First-principles data

We ran r²SCAN on an added Ge atom in TiTaN2 in I41/amd, No. 141 (an ordered alloy, having taken the site of one N, which it pushed off) and found that its Ge Bader charge is -0.59 e, its magnetic moment on the Ge atom is 0 μ_B, its relaxation volume is 26.4 Å3 and its shortest germanium-nitrogen distance is 1.82 angstrom. When the etch step *Ga + *NH2 + HCl(g) → *Ga-Cl + NH3(g) (HCl turning NH2 into NH3) on GaN(0001), with NH2 on three in four of the top Ga atoms and NH3 on the rest (1.05 nm² cell) is calculated with r2SCAN+rVV10 (remark: not checked against measurements; a higher saddle may lie on the way; the polar slab has an unscreened field; the saddle covers only a later part of the step; the saddle may be that of another motion), the ΔE‡ relative to the initial state is 1.18 eV and the ETS − E_separated reactants is 0.29 eV. When a random atom in amorphous In-Ga-Zn-O (In:Ga:Zn = 2:1:1) (defect-free) is calculated with r2SCAN ΔSCF (remark: not checked against measurements; a learned potential made the glass), the chemical shift of the O 1s binding energy with respect to its average in the defect-free film, averaged over the 7 O atoms bound to 3 In and 1 Ga is 0.16 eV, the mean O 1s binding energy of the 7 sites bound to 4 In minus that of all O atoms in the defect-free film is -0.20 eV and the O 1s XPS binding-energy shift from the element's average in the defect-free film (mean over the 4 sites with a bonding environment of 1 In, 2 Ga and 1 Zn) is 0.59 eV. We ran harmonic transition-state theory on rev-vdW-DF2 on CH3CHOH(ads) → CH3CHO(ads) + H(ads) on the Pt(111) surface (remark: this method missed its lab check on barriers) and found that its log10 of the forward rate constant in s⁻¹ at 200 °C is 8.6, its log10 of the forward rate constant in s⁻¹ at 300 °C is 9.6, its log10 of the forward rate constant in s⁻¹ at 400 °C is 10.3 and its log10 of the reverse rate constant in s⁻¹ at 300 °C, per site at unit coverages is 12.1.